DFT results

According to r²SCAN, ilmenite-type CaPbO3 has a density of 6.78 g/cm³, an energy above competing phases of -20 meV/atom and a cohesive energy of 4.65 eV/atom. According to r2SCAN+rVV10, Ta2ICl (space group P-6) has a density of 7.72 g/cm³, an energy above competing phases of 416 meV/atom, a cohesive energy of 5.21 eV/atom and a states at Fermi level of 0.18 per eV per atom. At the r²SCAN level, tetragonal La2MgSb4 (space group No. 119) shows a density of 6.03 g/cm³, an energy above competing phases of 37 meV/atom, a cohesive energy of 3.80 eV/atom and a states at Fermi level of 0.22 per eV per atom. According to r²SCAN, hexagonal ScZrAl4 (space group No. 186) has a density of 3.81 g/cm³, an energy above competing phases of 11 meV/atom, a cohesive energy of 4.57 eV/atom and a states at Fermi level of 0.42 per eV per atom.